DFT results

compound & space group & system & functional & result \\
\hline
Pd4Au6Po4Te7 & C2/m & - & r2SCAN+rVV10 & density 10.94 g cm⁻³; cohesive energy per atom 3.33 eV atom⁻¹; density of states at the Fermi level 0.50 per eV per atom \\
AuHgCd2 & I4/mmm & - & r2SCAN, from the Fermi surface & mean intraband plasma frequency 8.62 eV \\
HfSnO4 & P21/c & - & DFT-r2SCAN & enthalpy of formation -2.81 eV atom⁻¹ \\
VS & P63/mmc & (10-10) surface & DFT-r2SCAN & ionization potential (IP) 4.92 eV \\